With PBEsol+D3, we obtain for SnGe3C2 (P3m1) (+1.6% biaxial strain in the (0001) plane) a DOS within ~0.2 eV of E$_{F}$ of 0.110 states/eV per atom.
Calculations on GaRe$_{5}$ (No. 65) (+3% equibiaxial strain in (100), other strain components zero) with LAK yield a DOS within ~0.2 eV of E$_{F}$ of 0.886 states/eV per atom.